{"formula": "Mg3SSe2(100) slab", "sg": "Immm, #71", "case": "5.7 Å film", "xc": "EV93", "ionization potential [eV]": 4.29}
{"formula": "At", "sg": "Cmce, #64", "case": "2D form, 2 layers", "xc": "HSE12s", "ionization potential [eV]": 6.16}
{"formula": "Pb8S4Te3Se", "case": "sheet", "xc": "GGA-PBEsol", "remark": "doubtful", "ionization potential [eV]": 4.23}
{"formula": "SnCd2Br6", "sg": "C2/m, #12", "case": "2D form, 2 layers", "xc": "r2SCAN+D3(BJ)", "ionization potential [eV]": 6.46}